gaseous SbHBr, name: bromohydridoantimony by binary-encounter-Bethe (BEB) theory on G0W0 levels//ωB97X-D3(BJ) (remark: not checked against measurements) -> total electron-impact ionization cross section at 70 eV 9.75 Å², total electron-impact ionization cross section at 100 eV 8.86 Å², total electron-impact ionization cross section at 200 eV 6.38 Å², total electron-impact ionization cross section at 500 eV 3.47 Å², total electron-impact ionization cross section at 1000 eV 2.04 Å²
rutile titanium(IV) oxide (space group P42/mnm), Co on the Ti site, net magnetization 1 μB (q = 0), 2 μB (q = -1), metastable geometry for q = -1 by DD-r2SCAN (remark: the same atoms are lower as another defect; a lower electronic state was found; depends on the cell's size) -> transition level above valence band (0/-1) 0.87 eV, transition level below conduction band (0/-1) 2.61 eV
CuAu-ordered AlAs2Ga (space group P-4m2), interstitial Ni, ordered alloy by HSE -> distance from the Ni atom to its nearest neighbour, As (charge +1) 2.33 Å, distance from the Ni atom to its nearest neighbour, As (charge 0) 2.38 Å
bare Ta(110) surface, ordered monolayer of the sulfonic acid C10H5F17O3S (R-SO3H → RSO3* + ½ H2, R = 1H,1H,2H,2H-perfluorodecyl), packing density 3.72 molecules/nm², 2 per supercell by optB88-vdW on rev-vdW-DF2 geometries (remark: not checked against measurements) -> reaction energy per molecule (from the uncoated surface and the gas, negative if favourable) -3.74 eV
a-In-Ga-O (cation ratio In:Ga = 2:1), In atom (bonded to 6 O; 3.73 Å from the defect) at an O vacancy holding one H (charge +1; as H on metal; the missing O was bonded to 4 In; nearest metals In at 2.0 Å, In at 2.3 Å, In at 2.4 Å, In at 2.5 Å and In at 3.3 Å) by HSE06 on r2SCAN geometries (remark: such values missed their lab check, which had only other elements; a learned potential made the glass; includes a lasting rearrangement of the glass) -> quadrupole coupling C_Q of ¹¹⁵In 143 MHz
O vacancy near the interface of orthorhombic HfO2(100) on amorphous SiO2, d = 0.6 Å from interface 1 into a-SiO2, first shell 1 Hf / 1 Si by HSE (remark: one site in one model) -> net spin moment (charge state 0) 0.00 μB, shortest distance across the vacancy, Si-Hf (charge state 0) 4.71 Å
Zn+Ge co-substituted AlN in the zinc blende structure (cation site fractions: Zn 16.7%, Ge 16.7%), σ = 0, single SQS configuration, Al32Zn8Ge8N48 by r2SCAN+rVV10 (remark: not checked against measurements) -> lattice constant a 4.408 Å
gas-phase abstraction Rh(CH3NC(CH3)NCH3)(CO)2 + F → Rh(CH3NC(CH2)NCH3)(CO)2 + HF, Me-amd: N,N'-dimethylacetamidinate by PBE0-D3(BJ) on a saddle from the learned potential OrbMol-v2 (remark: not checked against measurements; DFT didn't confirm this saddle) -> transition-state electronic energy relative to the separated reactants (doublet path) -111.9 kJ/mol